Simulation summary

Q: What does r2SCAN+rVV10 give for Ni<sub>2</sub>SrBaS<sub>6</sub> in #187 (1 + 1 superlattice)?
A: The energy of formation is -1.2 eV/atom.

Task: estimate the DFT (PBEsol) result for HgCdTe<sub>2</sub> in #156 (2 + 2 superlattice).
Answer: volume 34 Å³/atom

Task: estimate the DFT (PBEsol) result for Ag<sub>2</sub>Ca<sub>2</sub>SrBa in #12 (2 + 2 superlattice).
Answer: energy of formation -0.1 eV/atom

Task: estimate the SevenNet-0 (machine-learned potential) result for GaAgCuRuSc<sub>4</sub> in #166 (2 + 2 superlattice).
Answer: volume 18 Å³/atom

Task: estimate the r2SCAN meta-GGA result for Ca2HfTiSb4 in P21/m (2 + 2 superlattice).
Answer: energy of formation -0.8 eV/atom

Q: What does BEEF-vdW give for CdAgLaP<sub>2</sub> in #156 (remark: doubtful)?
A: The mean electron mass is 0.27 m_e.

Task: estimate the r2SCAN meta-GGA result for Zn<sub>2</sub>HgSeTe<sub>2</sub> in #21.
Answer: density 7.106 g/cm³, mean distance to the nearest neighbour 2.651 Å, lattice constant a 4.258 Å, lattice constant b 7.452 Å, lattice constant c 9.802 Å and mean distance from Hg to its 4 nearest neighbours 2.845 Å

Q: What does r2SCAN meta-GGA give for Zr2Ti2IrCu in Pmm2 (2 + 2 superlattice)?
A: The energy of formation is -0.4 eV/atom.

Q: What does DFT (PBEsol) give for Al2TeSSe in Cc?
A: The volume is 28 Å³/atom.

Task: estimate the DFT-LDA result for Hf<sub>2</sub>SiGeO<sub>8</sub> in #119 (1 + 1 superlattice).
Answer: computed band gap 4.9 eV

Task: estimate the WC result for RuFeN<sub>4</sub> in #18 (2 + 2 superlattice).
Answer: density of states within about 0.4 eV of the Fermi level 0.739 states/eV per atom

Q: What does HISS+SOC give for Sn<sub>2</sub>Ca<sub>6</sub>O in #164?
A: The computed band gap is 0.5 eV.

Q: What does rev-vdW-DF2 give for RhLaBN in #129?
A: The volume is 14 Å³/atom.

Task: estimate the HSE06 hybrid DFT result for Nb<sub>6</sub>GeSb in #200 (1 + 1 superlattice).
Answer: computed band gap 0.0 eV

Q: What does DFT (PBEsol) give for In<sub>2</sub>AuCuPd<sub>6</sub> in #2 (2 + 2 superlattice)?
A: The volume is 15 Å³/atom.

Q: What does r2SCAN meta-GGA give for GaAl<sub>2</sub>InP<sub>2</sub>Sb<sub>2</sub> in #1?
A: The computed band gap is 1.4 eV.